First-principles data

When fluorine incorporated in place of oxygen in an amorphous In-Zn-O network (In-to-Zn ratio of 5 to 1) (charge -1, as a fluoride ion, with two electrons trapped near it, with F bonded to Zn at 2.03 Å, Zn at 2.18 Å, In at 2.44 Å, In at 2.47 Å) is calculated with r2SCAN meta-GGA (remark: a learned potential made the glass; the ion has left its site, so it's more like an interstitial near a neutral vacancy; in a larger cell the conduction band may take its electrons), the highest harmonic LVM wavenumber of the defect in a rigid host is 346 1/cm and the Bader charge of that F is -0.81 e.